compound & system & theory & remark & elastic constant C$_{44}$ [GPa] & elastic constant C$_{55}$ [GPa] & elastic constant C$_{66}$ [GPa] \\
\hline
Pca2₁ ZrO$_2$ with 3.12% Zn on cation sites, compensated by vacancies on 1.56% of O sites & Zr$_{31}$ZnO$_{63}$ SQS (one configuration), (001) film, in-plane strain +2% biaxial, single domain, long axis labelled 1, polarization axis labelled 3 with its sense taken from the fluorite parent & DFT-LDA & not checked against measurements & 75 & 71 & 99 \\
Mg-doped polar orthorhombic (Pca2_1) HfO$_2$ with Mg on 3.12% of cation sites, compensating vacancies on 1.56% and uncompensated vacancies on 1.56% of the O sites & cell and ions relaxed to zero stress, single Hf$_{31}$MgO$_{62}$ SQS cell, single-domain state, 1 along the long axis, 3 along P measured from the fluorite phase & HSE06 hybrid DFT & not checked against measurements & 91 & 81 & 122 \\
polar orthorhombic ZrO$_2$ (space group Pca2_1) with 6.25% of the cations replaced by V and 3.12% of the anions replaced by N & cell and ions relaxed to zero stress, single Zr$_{30}$V$_2$O$_{62}$N$_2$ SQS cell, single-domain state, 1 along the long axis, 3 along P measured from the fluorite phase & r2SCAN meta-GGA & not checked against measurements & 79 & 66 & 104 \\
polar Pca2₁ HfO$_2$ with cation-site fractions of 6.25% Ba and 12.5% Nb & cell and ions relaxed to zero stress, single Hf$_{26}$Nb$_4$Ba$_2$O$_{64}$ SQS cell, single-domain state, 1 along the long axis, 3 along P measured from the fluorite phase & HSE06 hybrid DFT & not checked against measurements & 88 & 62 & 101 \\
Pca2₁ HfO$_2$ with 6.25% Tm on cation sites, compensated by vacancies on 1.56% of O sites & cell and ions relaxed to zero stress, single Hf$_{30}$Tm$_2$O$_{63}$ SQS cell, single-domain state, 1 along the long axis, 3 along P measured from the fluorite phase & HSE06 hybrid DFT & not checked against measurements & 92 & 80 & 121 \\
polar Pca2₁ HfO$_2$ with cation-site fractions of 6.25% Mg and 6.25% W & cell and ions relaxed to zero stress, single Hf$_{28}$Mg$_2$W$_2$O$_{64}$ SQS cell, single-domain state, 1 along the long axis, 3 along P measured from the fluorite phase & r2SCAN meta-GGA & not checked against measurements & 89 & 80 & 120 \\
polar Pca2₁ HfO$_2$ with cation-site fractions of 3.12% Ba and 3.12% W & cell and ions relaxed to zero stress, single Hf$_{30}$BaWO$_{64}$ SQS cell, single-domain state, 1 along the long axis, 3 along P measured from the fluorite phase & HSE06 hybrid DFT & not checked against measurements & 91 & 73 & 119 \\
polar orthorhombic (Pca21) Hf0.75Zr0.25O2 with Ge on 6.25% of the cation sites & stress-free, one quasi-random Hf23Zr7Ge2O64 cell, single domain, axis 1 the long one and 3 along the polarization as counted from fluorite & DFT-LDA & not checked against measurements & 87 & 80 & 122 \\
HfO$_2$ (polar orthorhombic, Pca2_1) co-doped with La on 12.5% and Si on 6.25% of cation sites, with charge-compensating vacancies on 3.12% of the O sublattice & cell and ions relaxed to zero stress, single Hf$_{26}$La$_4$Si$_2$O$_{62}$ SQS cell, single-domain state, 1 along the long axis, 3 along P measured from the fluorite phase & HSE06 hybrid DFT & not checked against measurements & 49 & 46 & 88 \\